{"compound": "triclinic FeVO4", "method": "r2SCAN+U", "distance to the next valence band of its spin [eV]": 0.02}
{"compound": "MgMnP2O7", "space_group": "C2", "method": "r2SCAN+U", "distance to the next valence band of its spin [eV]": 0.75}
{"compound": "AcPuO5H", "space_group": "C2/c", "method": "DFT-r2SCAN", "distance to the next valence band of its spin [eV]": 0.02}
{"compound": "Mn(VO)2(PO4)2·4H2O", "space_group": "I4/m", "method": "r2SCAN+U", "distance to the next valence band of its spin [eV]": 0.00}
{"compound": "NaBiMnF6", "space_group": "P-31c", "method": "r2SCAN+U", "distance to the next valence band of its spin [eV]": 0.00}
{"compound": "SrPuRuO6", "space_group": "P-31c", "method": "DFT-r2SCAN", "distance to the next valence band of its spin [eV]": 0.00}
{"compound": "Bi2MgRuO6", "space_group": "P21/c", "method": "DFT-r2SCAN", "distance to the next valence band of its spin [eV]": 0.00}
{"compound": "C10H6Br4Cl2CoN2", "space_group": "P-4b2", "method": "r2SCAN+rVV10", "distance to the next valence band of its spin [eV]": 0.00}